Q: What does r²SCAN+rVV10 give for SiH3(NMe2) adsorbed on a free monolayer of h-BN (associative (non-dissociative) adsorption at 0.74 nm⁻²)?
A: The shortest non-bonded adsorbate Si to surface N distance is 3.51 Å.